Calculated properties

Q: What does r²SCANh give for CdAl4P4Se [R3m]?
A: The net magnetic moment is 0.0 μB per atom.

Q: What does r2SCAN meta-GGA give for double perovskite Ba2ZnOsO6?
A: The net magnetic moment is 0.2 μB per atom.

Task: estimate the r2SCAN meta-GGA result for CaY2S3 [P-3m1].
Answer: net magnetic moment 0.0 μB per atom

Task: estimate the r²SCAN+rVV10 result for HgBi2 [P-3m1].
Answer: net magnetic moment 0.0 μB per atom

Q: What does r2SCAN meta-GGA give for Al3BN4 [Cm]?
A: The net magnetic moment is 0.0 μB per atom.

Task: estimate the r2SCAN meta-GGA result for Ti4CuGa3Ge2 [P2/m].
Answer: net magnetic moment 0.0 μB per atom

Task: estimate the r2SCAN meta-GGA result for Y3Pd2Zn9 [Immm].
Answer: net magnetic moment 0.0 μB per atom

Q: What does r²SCAN+U give for ZnCo3Fe8O16 [P1]?
A: The net magnetic moment is 0.7 μB per atom.